We ran PBEsol+DMFT on CoNi (R-3m, No. 166) (at 9 gigapascals) and found that its highest long-lived on-site d-electron moment in the paramagnetic (PM) phase is 0.832 Bohr magnetons, its highest instantaneous on-site magnetic moment of the d electrons is 1.621 Bohr magnetons and its quasiparticle mass enhancement 1/Z is 2.195.
When RhAg3Cu4 (I4/mmm) is calculated with MACE-MPA-0 (machine-learned potential) (remark: without LO-TO splitting), the highest Γ-point phonon frequency is 201 cm^-1.
When an isolated sheet of WMoS3Te (both in-plane lattice constants changed by +3.2%) is calculated with HSE06@PBE, the computed minimum direct band gap is 1.575 eV.
We ran DFT (PBEsol) on MnFe8Co3Pd4 (P4mm) and found that its electronic DOS in a window of about ±0.4 eV centered on the Fermi energy is 0.966 states/eV per atom, its spin polarization around the Fermi energy is -37.36 %, its GH is 81.35 GPa, its VRH-averaged elastic modulus E is 215.2 GPa, its elastic tensor component C11 is 312.8 GPa and its elastic tensor component C12 is 95.69 GPa.
We ran AM05 on ZrCoSi (Pnma) and found that its electronic DOS in a window of about ±0.4 eV centered on the Fermi energy is 0.713 states/eV per atom.
We ran DFT (r2SCAN) on NbNi2Al3 (P4/mmm, No. 123) and found that its lattice parameter a is 2.860 Å, its unit cell dimension c is 9.753 Å, its ρ is 6.063 g/cm^3 and its mean nearest-neighbor separation is 2.532 Å.
We ran DFT (PBEsol) on Mn6CN2 (P-31m, No. 162) (at 10 gigapascals) and found that its V/N is 9.0 Å3/atom.
We ran SevenNet-l3i5 (machine-learned potential) on Pt5Au (P-62m, No. 189) and found that its E_form is 0.06 eV per atom.
We ran DFT (r2SCAN) on BaGaBO4 (Pnma, No. 62) (remark: doubtful: two programs disagree under PBEsol) and found that its mh* (harmonic average over directions) is 2.683 m_0.
We ran DFT (LDA) on Ge2SiC (R-3m) (at 2 GPa) and found that its electronic DOS in a window of about ±0.2 eV centered on the Fermi energy is 0.204 states/eV per atom.
When TiW2Al6 (C222, No. 21) is calculated with DFT (r2SCAN), the ρ is 6.840 g/cm^3, the mean nearest-neighbor separation is 2.623 Å, the lattice parameter a is 4.884 Å, the lattice constant b is 8.436 Å, the unit cell dimension c is 6.804 Å and the ⟨dNN⟩ (Ti site, 10-fold coordination) is 2.776 Å.
When Zr3MoSe6 (R-3, No. 148) is calculated with N12, the E_form is -1.06 eV per atom.